LaCuGa2 [#166] by PET-OMAD-S (machine-learned potential) (remark: without LO-TO splitting) -> highest zone-center phonon frequency 208 cm-1
AlW3 [#123] by HISS (remark: without LO-TO splitting) -> highest zone-center phonon frequency 364 cm-1